potassium bismuth oxide K6Bi2O in Amm2, No. 38, (113) surface plane / r2SCAN+rVV10 / surface energy 0.32 J/m2
Hg5Cd12SnSe6S12 in Cm, (010) surface / r2SCAN+rVV10 / surface energy 0.35 J/m2
BaPbSe2 in C2/c, (22-1) surface / DFT-r2SCAN / surface energy 0.28 J/m2
Ca3TeSeS in P3m1, (01-13) surface / r2SCAN+rVV10 / surface energy 0.71 J/m2
rhodium indium gallium telluride Rh3In5GaTe in Fmm2, No. 42, (311) surface plane / DFT-r2SCAN / surface energy 0.93 J/m2
La3GeC(101) slab in Pnma, No. 62 / DFT-r2SCAN / surface energy 0.87 J/m2
lanthanum cobalt oxide La2CoO4 in I4/mmm, No. 139, (103) surface plane / DFT-r2SCAN / surface energy 0.79 J/m2
cobalt boride Co3B in I4/mcm, No. 140, (001) surface plane / DFT-r2SCAN / surface energy 2.39 J/m2
Cu2ZnSiS4(010) slab in Pmn21, No. 31 / DFT-r2SCAN / surface energy 0.29 J/m2
cesium strontium zinc silicide CsSr3Zn3Si20 in P42/mmc, No. 131, (101) surface plane / DFT-r2SCAN / surface energy 0.93 J/m2
Al2SbO5F in Pnma, (100) surface / DFT-r2SCAN / surface energy 1.27 J/m2
Mg15GaSi15BAs32(1-10) slab in P1, No. 1 / DFT-r2SCAN / surface energy 0.70 J/m2
aluminum molybdenum oxide Al3MoO6 in R3, No. 146, (01-12) surface plane / r2SCAN+U / surface energy 1.71 J/m2
RbZr3Ir3Pt2AlAs3(0001) slab in R3m, No. 160 / DFT-r2SCAN / surface energy 0.45 J/m2
AcNi2As2 in Pnma, (113) surface, no spin / DFT-r2SCAN / surface energy 1.12 J/m2
KSc(CO3)2(0001) slab in R-3, No. 148 / DFT-r2SCAN / surface energy 0.36 J/m2
potassium thallium indium selenide KTlIn2Se4 in P4/mcc, No. 124, (100) surface plane / r2SCAN+rVV10 / surface energy 0.34 J/m2
Mg6Hf9N16 in C2/m, (001) surface / DFT-r2SCAN / surface energy 1.39 J/m2
Sc4HfSiO4(AsO4)4(310) slab in I41/a, No. 88 / DFT-r2SCAN / surface energy 1.02 J/m2
yttrium carbide Y3C2 in C2/m, No. 12, (30-1) surface plane / DFT-r2SCAN / surface energy 0.99 J/m2
indium selenide InSe in Pnnm, No. 58, (101) surface plane / r2SCAN+rVV10 / surface energy 0.48 J/m2
hafnium gallium nitride Hf3GaN in Cmcm, No. 63, (130) surface plane / DFT-r2SCAN / surface energy 1.85 J/m2
Li2AgAsS4 in I-4, (123) surface / r2SCAN+rVV10 (remark: perhaps lowered by a distortion) / surface energy 0.54 J/m2
RbCdBr3 in Pnma, (111) surface / DFT-r2SCAN (remark: perhaps lowered by a distortion) / surface energy 0.21 J/m2